Simulation summary

## HfNb4 in Fmmm
DFT-LDA results
density of states within about 0.4 eV of the Fermi energy: 1.408 states/eV per atom

## K4SnPbSe2Te2 in Pm
DFT (PBEsol) results
remark: doubtful
static k value: 11.0